First-principles data

Q: What does HSE06 give for antimony on the silicon site (4-fold site) in Sr2Pd4CuSi3 (space group P-4m2) (on 1 of 12 sublattice sites) (remark: doubtful: it includes the strain energy of another functional's geometry)?
A: The energy of substitution is -0.7 eV.

Q: What does r2SCAN give for a neutral silver antisite on the gold site (next to 8 Ag and 4 Au) in Au3Ag2 (space group I4/mmm) (25-atom simulation cell, Ag-rich chemical potentials)?
A: The energy of formation is 0.0 eV.

Task: estimate the HSE06 result for the (11-20) surface of Sc2SiS (space group R-3m) (9.2 Å film).
Answer: calculated electronic band gap 0.0 eV

Task: estimate the vdW-DF-C09 result for hafnium on the yttrium site in LaYRu2Zn (space group Cm) (on 1 of 6 sublattice sites).
Answer: N(E) within ~0.4 eV of EF 0.801 states/eV per atom